Calculated properties

We ran r2SCAN+rVV10 on the reaction Cl* + SiHCl3 → H* + SiCl4 on Si(100)-(2×1) with two Cl per dimer, one on each dimer atom (in-plane cell area 1.18 nm²) and found that its length of the new H-Si bond in the product is 1.49 angstrom.